DFT results

PBE predicts that an aluminum substitutional on germanium in tetragonal WGeSi (space group #107) (1 in 9) has an a-axis length of 3.282 Å, a lattice parameter c of 8.100 Å, an average of the 10 shortest interatomic distances from the doping site of 2.690 Å and a per-atom volume change ΔV/V_0 of -0.103 %.
PBE gives monoclinic scandium aluminate (ScAlO₃) (space group #12) an a-axis length of 11.02 Å, a lattice constant b of 3.015 Å, a lattice parameter c of 6.616 Å, a D_calc of 3.761 g/cm³, a ⟨d_NN⟩ of 1.925 Å and a conventional unit cell angle β of 105.4 degrees. As measured, ScAlO3 (perovskite, Pnma) has a density of 4.28 g/cm³.
r2SCAN gives zincblende gallium bismuthide (space group #216) an a-axis length of 6.353 Å.
PBE gives tetragonal LaBi₂O₄Br (space group #123) an a-axis length of 4.008 Å and a lattice parameter c of 9.498 Å.
PBEsol predicts that P substituting for S in Al2CS (space group R3m) (14.3% P) has an a-axis length of 3.404 Å, a lattice parameter c of 18.92 Å, an average distance from the impurity site to its closest neighbour of 1.804 Å and a per-atom volume change ΔV/V_0 of 0.210 %.
PBEsol predicts that a gallium substitutional on silicon in hexagonal LaCuSi (space group #194) (1 in 8) has an a-axis length of 4.200 Å, a lattice parameter c of 8.196 Å, an average of the 3 shortest interatomic distances from the doping site of 2.481 Å and a per-atom volume change ΔV/V_0 of 0.661 %.
PBEsol predicts that an aluminum substitutional on silicon (site 4 of 5) in monoclinic Ti₄GeSi₇ (space group #5) (4.76% Al) has an a-axis length of 4.799 Å, a lattice constant b of 8.240 Å, a lattice parameter c of 8.554 Å, an average of the 10 shortest interatomic distances from the doping site of 2.692 Å and a per-atom volume change ΔV/V_0 of 0.797 %.
PBE+D3(BJ) predicts that an arsenic substitutional on selenium in 2H-tungsten diselenide (under +4.5% of biaxial strain in the (0001) plane, 1 in 16) has an a-axis length of 3.428 Å, a lattice parameter c of 12.43 Å, an average of the 3 shortest interatomic distances from the doping site of 2.577 Å and a per-atom volume change ΔV/V_0 of -1.202 %.
PBEsol gives MgPtTiO4 (space group Imma) an a-axis length of 5.710 Å, a lattice constant b of 5.909 Å, a lattice parameter c of 9.838 Å, a D_calc of 6.628 g/cm³, a ⟨d_NN⟩ of 1.991 Å and an average distance d_avg from Ti to the 6 nearest atoms of 2.000 Å.
r2SCAN predicts that a zinc substitutional on chromium in rhombohedral chromium(III) fluoride (CrF₃) (space group #167) (1 in 8) has an a-axis length of 4.897 Å, a lattice parameter c of 13.31 Å, an average of the 6 shortest interatomic distances from the doping site of 1.998 Å and a per-atom volume change ΔV/V_0 of 0.192 %.
r2SCAN predicts that Ge substituting for Ag in hcp Ag (space group P63/mmc) (1 in 36) has an a-axis length of 2.904 Å, a lattice parameter c of 4.745 Å, an average of the 12 shortest interatomic distances from the doping site of 2.904 Å and a per-atom volume change ΔV/V_0 of -0.279 %.
PBEsol gives Pt3Ga7 (space group Im-3m) an a-axis length of 8.765 Å. Experimentally, it has a = 8.799 Å (Ir3Sn7 type (D8f)).